Simulation summary

Q: What does r²SCAN+rVV10 give for La2Sc2Sb2P (space group I4/mmm)?
A: The formation energy is -1.3 eV per atom.

Q: What does DFT-r2SCAN give for AcCrOSe2 (space group C2/m)?
A: The formation energy is -2.1 eV per atom.

Q: What does r²SCAN+U give for Na3MnCr2O6 (space group No. 12)?
A: The formation energy is -2.2 eV per atom.

Task: estimate the DFT-r2SCAN result for Ni6AuZn5 (space group No. 10).
Answer: formation energy -0.2 eV per atom

Task: estimate the DFT-r2SCAN result for Rb3LuSb2O6 (space group No. 164).
Answer: formation energy -2.1 eV per atom

Task: estimate the DFT-r2SCAN result for Ag2Zr(SeO3)2F2 (space group No. 64).
Answer: formation energy -1.7 eV per atom

Task: estimate the r²SCAN+U+rVV10 result for CsKVBr6 (space group Cm).
Answer: formation energy -1.4 eV per atom

Task: estimate the r²SCAN+rVV10 result for C11H9CuIN3O (space group No. 2).
Answer: formation energy 0.0 eV per atom